{"formula": "tetragonal CHN", "case": "at 1.5 GPa", "xc": "HSE06+D3", "remark": "without LO-TO splitting", "highest phonon wavenumber at q = 0 (without LO–TO splitting) [cm-1]": 3201}
{"formula": "AlGa3Te3Se", "sg": "No. 8", "case": "+1% biaxial strain in the (001) plane, other dimensions held", "xc": "r²SCAN+D3(BJ)", "strain-induced change in total energy [meV atom⁻¹]": 1.777, "average of the two in-plane principal stresses (tension taken as positive) [GPa]": 1.046}
{"formula": "FePt2Ni", "sg": "P2/m", "xc": "EAM (force field)", "bulk modulus B0 [GPa]": 209}
{"formula": "VFe3", "sg": "No. 139", "xc": "r²SCAN", "remark": "doubtful", "mass density [g cm⁻³]": 7.442, "average distance from each atom to its closest neighbor [Å]": 2.442, "lattice parameter along the a axis [Å]": 3.454, "unit-cell parameter c [Å]": 8.173, "mean distance d_avg of the 12 nearest atoms from the Fe site [Å]": 2.598}
{"formula": "ordered Ge0.5Si0.5O2", "sg": "No. 216", "xc": "HSE06", "calculated band-gap energy [eV]": 6.31}
{"formula": "TiTaCo4Pt2", "sg": "No. 25", "xc": "r²SCAN", "remark": "doubtful", "average DOS within approximately ±0.2 eV of the Fermi level [states/eV per atom]": 0.382, "spin polarization around the Fermi energy [%]": -85.65, "maximum atom-resolved spin moment [Bohr magnetons]": 1.408, "orbital magnetic moment of the most magnetic element [Bohr magnetons]": 0.033}
{"formula": "Li6PO5I", "sg": "No. 216", "case": "+3% biaxial strain in the (001) plane, other dimensions held", "xc": "MS0", "strain-induced change in total energy [meV atom⁻¹]": 7.161, "average of the two in-plane principal stresses (tension taken as positive) [GPa]": 4.144}
{"formula": "Na4SrCS", "sg": "No. 187", "xc": "SCAN", "average DOS within approximately ±0.2 eV of the Fermi level [states/eV per atom]": 0.195}
{"formula": "Bi3SbS2Te4", "sg": "No. 160", "xc": "HSE06+D3", "calculated band-gap energy [eV]": 1.04}
{"formula": "BaCaZnBi2", "sg": "No. 36", "xc": "r²SCAN", "average volume per atom [Å^3/atom]": 33.4}
{"formula": "ScHf2As", "sg": "No. 63", "xc": "MACE-MPA-0 (machine-learned potential)", "wavenumber of the lowest-lying optical phonon at the Brillouin zone centre (negative if imaginary) [cm-1]": 59.96}
{"formula": "Cr4FeCoAl6", "sg": "No. 38", "case": "on the lattice of FeRu4CoAl6", "xc": "r²SCAN", "remark": "doubtful", "average DOS within approximately ±0.4 eV of the Fermi level [states/eV per atom]": 0.349, "spin polarization around the Fermi energy [%]": -42.16, "maximum atom-resolved spin moment [Bohr magnetons]": 2.968}
{"formula": "FeCo2Ni2", "sg": "No. 160", "case": "+0.75% biaxial strain in the (0001) plane", "xc": "MEAM (force field)", "strain-induced change in total energy [meV atom⁻¹]": 1.369, "average of the two in-plane principal stresses (tension taken as positive) [GPa]": 2.567}
{"formula": "UPdSb2", "sg": "No. 129", "case": "+1% biaxial strain in the (001) plane", "xc": "SevenNet-l3i5 (machine-learned potential)", "strain-induced change in total energy [meV atom⁻¹]": 1.351, "average of the two in-plane principal stresses (tension taken as positive) [GPa]": 0.928}
{"formula": "KCdBiBr6", "sg": "P312", "xc": "HSE06", "formation energy from the elements [eV/atom]": -1.18}
{"formula": "ScTiN2", "sg": "No. 123", "case": "on the lattice of ScZrN2", "xc": "PBEsol+DMFT", "calculated band-gap energy [eV]": 0.00}
{"formula": "GeH3Br", "sg": "No. 36", "xc": "r²SCAN-L", "calculated smallest direct gap [eV]": 4.433}
{"formula": "ordered Ba0.25Sr0.75O", "sg": "No. 65", "xc": "vdW-DF2", "formation energy from the elements [eV/atom]": -3.21}
{"formula": "Al2SSe2", "sg": "No. 109", "xc": "MGGAC", "hole eff. mass (directional harmonic avg.) [m_e]": 0.630}
{"formula": "SrHg2InBi", "sg": "C2/m", "case": "+1% biaxial strain in the (010) plane", "xc": "vdW-DF", "remark": "doubtful", "average DOS within approximately ±0.2 eV of the Fermi level [states/eV per atom]": 0.238}
{"formula": "C12H4F4Cl2O2", "sg": "No. 2", "case": "at 4 GPa", "xc": "M06-SX", "calculated band-gap energy [eV]": 2.26}
{"formula": "MnAl", "sg": "Pm-3m", "case": "-1.5% uniaxial strain along [111]", "xc": "HSE06", "total magnetic moment per atom [μB/atom]": 1.65}
{"formula": "ordered Mo0.75W0.25Se3", "sg": "No. 8", "xc": "r²SCAN+rVV10", "formation energy from the elements [eV/atom]": -0.15}
{"formula": "CoPtNi3Al3", "sg": "No. 38", "case": "+1.5% biaxial strain in the (010) plane, other dimensions held", "xc": "r²SCAN", "average distance from each atom to its closest neighbor [Å]": 2.480, "smallest first-neighbour distance of aluminum [Å]": 2.440, "longest Al bond length in the first coordination shell [Å]": 2.826}